Computed values

GGA-PBEsol run on N interstitial at the Σ5 (210)[001] symmetric tilt GB in fcc Cu, one N atom per 0.14 nm² of boundary, pulled along its normal at 0 K with the lateral lattice held, 30-site bicrystal 3.6 Å across at its narrowest with boundaries 12 Å apart, strain counted from the clean bicrystal's length, tension positive finished: tensile stress at 0% strain = -7.3 GPa, tensile stress at 3% strain = -0.2 GPa, tensile stress at 6% strain = 5.7 GPa, tensile stress at 9% strain = 9.6 GPa, tensile stress at 12% strain = 12.4 GPa